formula & symmetry & functional & result \\
\hline
Y$_{2}$Ru$_{2}$Al & Immm, #71 & r2SCAN & mean Bader charge (Y) 1.58 e; mean Bader charge (Ru) -2.16 e; mean Bader charge (Al) 1.15 e \\
NbRuB & Pmma & r2SCAN & mean Bader charge (Nb) 1.41 e; mean Bader charge (Ru) -0.57 e; mean Bader charge (B) -0.84 e \\
LiLa$_{3}$GeS$_{7}$ & P6$_{3}$, #173 & r2SCAN & mean Bader charge (Li) 0.89 e; mean Bader charge (La) 1.96 e; mean Bader charge (Ge) 1.44 e; mean Bader charge (S) -1.17 e \\
Pd$_{4}$AgAu$_{2}$ & P1, #1 & r2SCAN & mean Bader charge (Pd) 0.01 e; mean Bader charge (Ag) 0.19 e; mean Bader charge (Au) -0.12 e \\
TlCuAsSe$_{3}$ & P2$_{1}$/m, #11 & r2SCAN+rVV10 & mean Bader charge (Tl) 0.57 e; mean Bader charge (Cu) 0.40 e; mean Bader charge (As) 0.66 e; mean Bader charge (Se) -0.54 e \\
TiIrPdAl & F-43m, #216 & r2SCAN & mean Bader charge (Ti) 1.57 e; mean Bader charge (Ir) -2.36 e; mean Bader charge (Pd) -1.12 e; mean Bader charge (Al) 1.91 e \\
C11H14BrKN4O2Pt & C2/m & r2SCAN+rVV10 & mean Bader charge (K) 0.85 e; mean Bader charge (Pt) 0.65 e; mean Bader charge (C) 0.54 e; mean Bader charge (O) -1.16 e; mean Bader charge (N) -1.33 e; mean Bader charge (H) 0.07 e \\
Y$_{5}$Sb$_{3}$ & Pnma, #62 & r2SCAN+rVV10 & mean Bader charge (Y) 1.31 e; mean Bader charge (Sb) -2.11 e \\
PuBr$_{2}$Cl$_{4}$ & C2/m, #12 & r2SCAN+rVV10 & mean Bader charge (Pu) 2.21 e; mean Bader charge (Br) 0.00 e; mean Bader charge (Cl) -0.55 e \\
cobalt pyroarsenate (Co$_{2}$As$_{2}$O$_{7}$) & P1, #1 & r2SCAN+U & mean Bader charge (Co) 1.49 e; mean Bader charge (As) 2.88 e; mean Bader charge (O) -1.25 e \\
RhPd$_{4}$Pt$_{15}$ & P4/mmm, #123 & r2SCAN & mean Bader charge (Rh) 0.33 e; mean Bader charge (Pd) 0.19 e; mean Bader charge (Pt) -0.07 e \\
Ti$_{6}$IrPt & Pm-3, #200 & r2SCAN & mean Bader charge (Ti) 0.96 e; mean Bader charge (Ir) -2.96 e; mean Bader charge (Pt) -2.78 e \\
Sr3Lu2O6 & I4/mmm & r2SCAN & mean Bader charge (Sr) 1.59 e; mean Bader charge (Lu) 2.05 e; mean Bader charge (O) -1.48 e \\
SrPbMn$_{2}$Cl$_{8}$ & I-4m2, #119 & r2SCAN+U+rVV10 & mean Bader charge (Sr) 1.66 e; mean Bader charge (Pb) 1.40 e; mean Bader charge (Mn) 1.42 e; mean Bader charge (Cl) -0.74 e \\
Eu3Ni13B2 & P6/mmm & r2SCAN & mean Bader charge (Eu) 1.32 e; mean Bader charge (Ni) -0.26 e; mean Bader charge (B) -0.31 e \\
Fr$_{4}$Sr$_{3}$F$_{10}$ & I4/mmm, #139 & r2SCAN & mean Bader charge (Fr) 0.92 e; mean Bader charge (Sr) 1.69 e; mean Bader charge (F) -0.88 e \\
K$_{2}$HBr & Pnma, #62 & r2SCAN+rVV10 & mean Bader charge (K) 0.81 e; mean Bader charge (H) -0.78 e; mean Bader charge (Br) -0.84 e \\
CaYZn3 & Cmcm & r2SCAN & mean Bader charge (Ca) 1.28 e; mean Bader charge (Y) 1.65 e; mean Bader charge (Zn) -0.98 e \\
RbLi(BH4)2 & Cmc21, #36 & r2SCAN & mean Bader charge (Rb) 0.87 e; mean Bader charge (Li) 0.91 e; mean Bader charge (B) 1.78 e; mean Bader charge (H) -0.67 e \\
Au$_{7}$GaSn$_{2}$Sb$_{2}$ & I4/mmm, #139 & r2SCAN & mean Bader charge (Au) -0.46 e; mean Bader charge (Ga) 0.67 e; mean Bader charge (Sn) 0.77 e; mean Bader charge (Sb) 0.50 e \\
Ra$_{3}$GaN$_{3}$ & P6$_{3}$/m, #176 & r2SCAN+rVV10 & mean Bader charge (Ra) 1.36 e; mean Bader charge (Ga) 1.12 e; mean Bader charge (N) -1.73 e \\
CsInUTe$_{3}$ & P2$_{1}$/m, #11 & r2SCAN+rVV10 & mean Bader charge (Cs) 0.77 e; mean Bader charge (In) 0.43 e; mean Bader charge (U) 1.73 e; mean Bader charge (Te) -0.98 e \\
Rb$_{2}$TlVCl$_{6}$ & P2$_{1}$/m, #11 & r2SCAN+U+rVV10 & mean Bader charge (Rb) 0.88 e; mean Bader charge (Tl) 0.75 e; mean Bader charge (V) 1.79 e; mean Bader charge (Cl) -0.72 e \\
V$_{2}$WTe$_{6}$ & C2/m, #12 & r2SCAN+rVV10 & mean Bader charge (V) 1.13 e; mean Bader charge (W) 0.73 e; mean Bader charge (Te) -0.50 e \\
SrPd$_{4}$Sn$_{4}$ & I4/m, #87 & r2SCAN & mean Bader charge (Sr) 1.51 e; mean Bader charge (Pd) -0.80 e; mean Bader charge (Sn) 0.42 e \\
Hf$_{6}$IrSb$_{2}$ & P-62m, #189 & r2SCAN & mean Bader charge (Hf) 1.09 e; mean Bader charge (Ir) -2.83 e; mean Bader charge (Sb) -1.86 e \\
niobium triselenide (NbSe$_{3}$) & P2$_{1}$/m, #11 & r2SCAN+rVV10 & mean Bader charge (Nb) 1.68 e; mean Bader charge (Se) -0.56 e \\
C$_{6}$H$_{2}$CaO$_{4}$S & Pbcm, #57 & r2SCAN+rVV10 & mean Bader charge (Ca) 1.68 e; mean Bader charge (H) 0.10 e; mean Bader charge (C) 0.50 e; mean Bader charge (O) -1.31 e; mean Bader charge (S) 0.36 e \\
Sc$_{4}$NiRh$_{2}$Ga & R-3m, #166 & r2SCAN & mean Bader charge (Sc) 1.53 e; mean Bader charge (Ni) -1.26 e; mean Bader charge (Rh) -1.90 e; mean Bader charge (Ga) -1.09 e \\
Tl$_{2}$CaCeSe$_{4}$ & P2/m, #10 & r2SCAN+rVV10 & mean Bader charge (Tl) 0.56 e; mean Bader charge (Ca) 1.49 e; mean Bader charge (Ce) 1.83 e; mean Bader charge (Se) -1.11 e \\
KPbSnBr$_{5}$ & C2/c, #15 & r2SCAN+rVV10 & mean Bader charge (K) 0.87 e; mean Bader charge (Pb) 1.20 e; mean Bader charge (Sn) 1.17 e; mean Bader charge (Br) -0.65 e \\
PbTlNaCl6 & P-31c & r2SCAN+rVV10 & mean Bader charge (Na) 0.89 e; mean Bader charge (Tl) 1.41 e; mean Bader charge (Pb) 1.34 e; mean Bader charge (Cl) -0.61 e \\